Calculated properties

Formula  Case  Method  Remark  C_Q(⁷¹Ga) [MHz]
amorphous InGaZnO4  Ga atom (bonded to 4 O; 3.47 Å from the defect) at an O vacancy (charge 0; the missing O was bonded to 2 In and 1 Ga; nearest metals In at 1.9 Å, In at 1.9 Å, Ga at 3.0 Å, In at 3.1 Å and Ga at 3.5 Å)  LAK on r2SCAN geometries  such values missed their lab check; a learned potential made the glass  15.9